With transition-state theory on r²SCAN+rVV10, we obtain for a single Cu adatom on Mo(110) with Pt in a quarter of its top layer (remark: not checked against measurements; the added element's arrangement is assumed) a rate per path of hopping in the easiest direction (25 °C) of 220000 s⁻¹, a rate per path of hopping in the easiest direction (100 °C) of 5.9e+06 s⁻¹, a rate per path of hopping in the easiest direction (250 °C) of 2.5e+08 s⁻¹ and a rate per path of hopping in the easiest direction (400 °C) of 2e+09 s⁻¹. Calculations on a single Ru adatom on one layer of pseudomorphic Mo on W(110) with transition-state theory on PBEsol with r²SCAN+rVV10's prefactor (remark: not checked against measurements; the added element's arrangement is assumed) yield a rate per path of hopping in the easiest direction (25 °C) of 0.49 s⁻¹, a rate per path of hopping in the easiest direction (100 °C) of 170 s⁻¹, a rate per path of hopping in the easiest direction (250 °C) of 130000 s⁻¹ and a rate per path of hopping in the easiest direction (400 °C) of 5.1e+06 s⁻¹. Calculations on a single Co adatom on Cu(100) with Sn in a quarter of its top layer with transition-state theory on PBEsol with r²SCAN+rVV10's prefactor (remark: not checked against measurements; the adatom is metastable, as it's lower once it enters or rearranges the surface; the added element's arrangement is assumed) yield a rate per path of hopping in the easiest direction (25 °C) of 61 s⁻¹, a rate per path of hopping in the easiest direction (100 °C) of 9500 s⁻¹, a rate per path of hopping in the easiest direction (250 °C) of 3e+06 s⁻¹ and a rate per path of hopping in the easiest direction (400 °C) of 7.2e+07 s⁻¹. With transition-state theory on RPBE with r²SCAN+rVV10's prefactor, we obtain for Al_1 on Ru(0001) (remark: the same calculation in r2SCAN+rVV10 missed its lab check on barriers) a rate per path of hopping in the easiest direction (25 °C) of 5.2e+09 s⁻¹, a rate per path of hopping in the easiest direction (100 °C) of 1.9e+10 s⁻¹ and a rate per path of hopping in the easiest direction (250 °C) of 8.8e+10 s⁻¹. Calculations on a single Ru adatom on Co(0001) with Pt in a quarter of its top layer with transition-state theory on r²SCAN+rVV10 with RPBE's prefactor (remark: not checked against measurements; the added element's arrangement is assumed) yield a rate per path of hopping in the easiest direction (25 °C) of 850 s⁻¹, a rate per path of hopping in the easiest direction (100 °C) of 64000 s⁻¹, a rate per path of hopping in the easiest direction (250 °C) of 8.8e+06 s⁻¹ and a rate per path of hopping in the easiest direction (400 °C) of 1.3e+08 s⁻¹.